Simulation summary

Q: What does r²SCAN+rVV10 give for a full inhibitor layer of pyridine (bound by pyridine → pyridine*) on amorphous Ta₂O₅ with 4.7 OH per 100 Å² of surface (grafting density 1.6 molecules/nm², 1.27 nm² simulation cell) (remark: one more molecule would fit; one patch of a glass that a learned potential made; the slab has a lower form)?
A: The highest occupied level of the slab (relative to vacuum) is -5.84 eV and the lowest unoccupied level of the slab (relative to vacuum) is -2.39 eV.